Formula; Symmetry; System; Functional; Result
Ba3CaRh2O9; P-3m1, trigonal; fluorine at the oxygen position (F_O) (next to 1 Rh), sublattice concentration 1/18; DFT-r2SCAN; "density of states N(E) averaged over approximately EF ± 0.4 eV 0.329 states/eV per atom; degree of spin polarisation around EF -85.73 %; total magnetization of the cell 7 μB; largest atomic spin magnetic moment 0.949 μB"
Ba3Ta2TiO9; P-3m1; -; r2SCAN+D3(BJ); density of states N(E) averaged over approximately EF ± 0.4 eV 0.248 states/eV per atom
Nb2TiSe6; -; 2D slab; HSE12+SOC; density of states N(E) averaged over approximately EF ± 0.4 eV 0.403 states/eV per atom
Y7Ga3N2; P2/m, monoclinic; silicon at the gallium position (Si_Ga) (12-fold site), sublattice concentration 1/6; DFT-PBEsol; density of states N(E) averaged over approximately EF ± 0.4 eV 0.475 states/eV per atom